Calculated properties

## Gd2MgHfO6 (Ibca, #73)
r2SCAN, with HSE06's ε∞ results
static dielectric constant ε_0: 16.4

## Ti2SnO6 (P42/mnm, #136)
HSE06 results
formation energy: -2.65 eV/atom

## Mg3Mo2F12 (P-421m, #113)
r2SCAN results
magnetic moment: 0.00 μB/atom

## Ac3MgIr (R3m, #160)
PBEsol results
crystal density: 9.22 g/cm3
decomposition energy (negative if stable): 29 meV atom⁻¹
electronic DOS g(E_F): 0.96 per eV per atom

## chalcopyrite cadmium silicon diarsenide, (1 1 0)-oriented surface
r2SCAN results
IP: 5.43 eV

## BaBe4SnO7 (P63mc, #186)
r2SCAN+rVV10 results
calculated energy band gap: 5.12 eV

## Ba3P6O6N8 (P-3, #147)
HSE06 results
calculated energy band gap: 6.06 eV

## Dy3Ni6Si2 (Im-3m, #229)
r2SCAN results
cell volume per atom: 14.9 A^3/atom

## NbGe2 (P6222)
r2SCAN+rVV10 results
cell volume per atom: 16.0 A^3/atom

## Al3MoO6 (P21/m, #11)
r2SCAN+U results
modulus of elasticity in shear: 83 GPa
Young's modulus (Y): 218 GPa

## BaHgO2 (P6322, #182), Ba-site K
r2SCAN+rVV10, against HSE06's band edges results
dopant acceptor level above the VBM: 0.71 eV
distance of the deepest charge transition level from the closer band edge: 0.71 eV

## ScZr11N16 (Pm, #6)
r2SCAN results
bulk modulus: 211 GPa

## ordered Na0.5Li0.5Sr4SiS4 (C2, #5)
r2SCANh results
cell volume per atom: 26.6 A^3/atom

## CaCuSb (P4/nmm, #129)
r2SCAN+rVV10 results
modulus of elasticity in shear: 33 GPa
Young's modulus (Y): 85 GPa

## Os2VGe (Fm-3m), (110) surface
r2SCAN+rVV10 results
workfunction: 4.77 eV

## zirconium monosulfide (ZrS) (C2/m, #12), (1 0 1)-oriented surface
r2SCAN results
surface energy: 0.76 J/m2

## AlTaO4 (C2/m)
r2SCAN results
modulus of elasticity in shear: 88 GPa
Young's modulus (Y): 229 GPa

## FeGa (P4/mmm, #123)
OFR2 results
max. atomic moment: 2.33 Bohr magnetons
J_s: 0.00 T
magnitude of the spin polarization at the Fermi level: 0.00 %
energy change from FM to the most stable non-FM ordering: -96 meV per magnetic atom

## Ce3CdAlS7 (P63, #173)
r2SCAN results
crystal density: 4.71 g/cm3
decomposition energy (negative if stable): 20 meV atom⁻¹
atomization energy per atom: 5.01 eV/atom

## KSc(CO3)2 (R-3c), B on C's site
r2SCAN, against HSE06's band edges results
distance of the deepest charge transition level from the closer band edge: 2.09 eV
acceptor ionization energy ΔE_A from the valence band edge: 2.09 eV

## Na2PtCuSn2 (Cccm, #66)
r2SCAN results
crystal density: 7.36 g/cm3
decomposition energy (negative if stable): 31 meV atom⁻¹
atomization energy per atom: 3.37 eV/atom
electronic DOS g(E_F): 0.27 per eV per atom

## Bi2In3O5F5 (P-1, #2), (1 0 0)-oriented surface
r2SCAN results
surface energy: 0.55 J/m2

## Be4ZrN4 (C2/c)
HSE06 with spin-orbit coupling where it matters, at 300 K results
density of states effective mass of holes calculated with the HSE06 hybrid functional: 0.87 m0

## Cu4Al4PSe6Br (F-43m, #216)
PBEsol results
magnetic moment: 0.00 μB/atom